gaseous IrH2Cl (name: chlorodihydridoiridium) was studied in binary-encounter-Bethe (BEB) theory on Hartree-Fock orbitals with an ωB97M-V threshold (remark: not checked against measurements; Hartree-Fock's electronic state may differ from DFT's), where its 70 eV total electron ionisation (EI) cross-section equals 10.4 Å², its 100 eV total electron ionisation (EI) cross-section equals 10.1 Å², its 200 eV total electron ionisation (EI) cross-section equals 7.94 Å², its 500 eV total electron ionisation (EI) cross-section equals 4.65 Å² and its 1000 eV total electron ionisation (EI) cross-section equals 2.82 Å².